First-principles data

Ba2Zn2O2SeTe (P3m1), (11-20) surface, 6.3 Å film | HISS+SOC | calculated minimum direct band gap 3.190 eV
β-CsBiS₂ | HSE06 | calculated minimum direct band gap 2.510 eV; vs measured: band gap 1.43 eV (β, CsSbS2 type)
Hf5S6Se4 (C2/m), sheet, 1 layer | HSE06+D3(BJ) | calculated minimum direct band gap 1.790 eV | harmonic mean of the directional hole effective masses 0.229 m_e
CuAlSe2 (P42/m), (101) surface, 8.3 Å film | GW (G₀W₀@PBEsol) | calculated minimum direct band gap 3.838 eV; vs measured: bulk CuAlSe2 (chalcopyrite, I-42d): band gap 2.7 eV (298 K)